Relaxed structures from a DFT study of the aqueous cleavage of the Si-H bond of SiH-H on an edge of a ten-atom cage cut from silicon and capped with H, as on a (100) face (a cluster model of silicon) by NH2O⁻; 3 further explicit waters

They can include metastable forms and fragments. Learned potentials proposed many of the starting structures.

The reactants' complex (24 H, 1 N, 4 O and 10 Si atoms, charge -1, singlet), relaxed in B3LYP-D4 in a continuum of water:
39
pbc="F F F"
Si 0.945 1.033 -3.624
Si 2.92 1.354 -2.398
Si 2.497 2.856 -0.643
Si 0.849 1.98 0.785
Si -1.102 1.708 -0.49
Si -0.723 0.167 -2.216
Si 0.03 -1.892 -1.383
Si 1.973 -1.582 -0.102
Si 3.624 -0.71 -1.528
Si 1.699 -0.034 1.641
H 0.854 -0.573 2.736
O -1.817 -1.31 2.057
N -3.104 -1.47 1.464
O -0.634 -3.562 2.344
O -2.038 0.837 3.482
O -4.619 0.735 1.946
H 1.198 0.092 -4.75
H 0.496 2.329 -4.205
H 3.98 1.91 -3.29
H 2.048 4.161 -1.206
H 3.753 3.1 0.121
H 0.602 2.943 1.896
H -2.256 1.291 0.345
H -1.441 3.025 -1.102
H -1.978 -0.036 -2.997
H -1.039 -2.566 -0.6
H 0.368 -2.777 -2.535
H 2.434 -2.891 0.444
H 4.898 -0.53 -0.777
H 3.888 -1.656 -2.649
H 3.047 0.25 2.21
H -3.52 -2.331 1.837
H -2.963 -1.661 0.464
H -1.104 -2.657 2.2
H -0.433 -3.886 1.455
H -2.918 1.127 3.185
H -1.904 -0.019 2.94
H -4.435 1.343 1.215
H -4.076 -0.098 1.728

The products' complex (24 H, 1 N, 4 O and 10 Si atoms, charge -1, singlet), relaxed in B3LYP-D4 in a continuum of water:
39
pbc="F F F"
Si 2.203 2.349 3.182
Si 0.243 3.162 2.182
Si 0.469 2.934 -0.138
Si 0.718 0.684 -0.763
Si 2.635 -0.14 0.316
Si 2.482 0.082 2.646
Si 0.59 -1.102 3.366
Si -1.259 -0.365 2.121
Si -1.586 1.85 2.835
Si -1.175 -0.678 -0.339
H 1.351 -2.315 -2.648
O -1.351 -1.141 -2.124
N -1.776 -0.117 -3.004
O -1.34 -3.528 -3.354
O -0.957 -2.337 -0.019
O -2.417 -1.6 -5.269
H 3.379 3.141 2.717
H 2.126 2.51 4.663
H 0.055 4.599 2.542
H -0.726 3.519 -0.814
H 1.65 3.718 -0.607
H 1.065 0.726 -2.222
H 3.843 0.585 -0.175
H 2.835 -1.579 -0.021
H 3.734 -0.424 3.285
H 0.842 -2.558 3.145
H 0.45 -0.926 4.844
H -2.431 -1.106 2.708
H -1.774 1.975 4.312
H -2.81 2.441 2.213
H -2.489 0.059 -0.445
H -1.004 0.555 -3.101
H -0.406 -3.732 -3.512
H -2.109 -2.45 -4.9
H -1.327 -2.644 -2.898
H -2.537 0.395 -2.537
H -0.96 -2.908 -0.803
H 1.992 -2.663 -2.866
H -2.226 -0.972 -4.516

An intermediate (24 H, 1 N, 4 O and 10 Si atoms, charge -1, singlet), relaxed in B3LYP-D4 in a continuum of water:
39
pbc="F F F"
Si 1.837 1.887 3.796
Si 2.388 -0.275 3.07
Si 2.815 -0.193 0.767
Si 0.956 0.579 -0.442
Si 0.367 2.698 0.379
Si -0.087 2.633 2.679
Si -1.824 1.094 3.018
Si -1.21 -0.947 2.032
Si 0.558 -1.707 3.378
Si -0.886 -0.894 -0.451
H -0.58 -2.363 -0.431
O -0.941 -0.967 -2.338
N 0.099 -1.666 -3.01
O -1.325 1.389 -3.633
O -0.833 -2.063 -5.576
O -3.107 -1.819 -3.794
H 2.974 2.818 3.545
H 1.594 1.879 5.267
H 3.606 -0.749 3.796
H 3.2 -1.551 0.283
H 3.977 0.704 0.498
H 1.459 0.813 -1.836
H 1.479 3.658 0.113
H -0.828 3.21 -0.353
H -0.441 4.001 3.165
H -3.053 1.651 2.374
H -2.123 1.018 4.48
H -2.353 -1.871 2.37
H 0.989 -3.081 2.977
H 0.237 -1.785 4.836
H -2.269 -0.336 -0.582
H 0.249 -2.548 -2.502
H 0.964 -1.123 -2.893
H -1.171 0.539 -3.146
H -0.6 1.966 -3.354
H -0.418 -1.902 -4.675
H -0.708 -1.233 -6.06
H -2.427 -1.495 -3.154
H -2.565 -1.97 -4.593

A reactant or product on its own (17 H, 1 N, 1 O and 10 Si atoms, singlet), relaxed in B3LYP-D4 in a continuum of water:
29
pbc="F F F"
N -1.575 2.024 2.233
O -0.788 1.3 3.21
Si 0.16 0.159 2.397
Si -1.209 -1.374 1.261
Si -2.508 -0.238 -0.329
Si -1.103 0.947 -1.787
Si 0.206 -0.634 -2.932
Si 1.519 -1.842 -1.406
Si 0.124 -2.942 0.129
Si 2.915 -0.371 -0.225
Si 1.617 1.231 0.901
Si 0.373 2.412 -0.7
H -2.544 1.905 2.541
H -1.344 3.01 2.392
H 0.904 -0.495 3.507
H -2.089 -2.08 2.238
H -3.256 -1.239 -1.143
H -3.513 0.647 0.317
H -1.924 1.703 -2.778
H 1.089 0.052 -3.917
H -0.67 -1.575 -3.686
H 2.351 -2.845 -2.133
H 0.952 -3.71 1.101
H -0.752 -3.91 -0.588
H 3.745 -1.137 0.746
H 3.839 0.318 -1.169
H 2.511 2.163 1.65
H 1.307 2.951 -1.732
H -0.336 3.57 -0.097
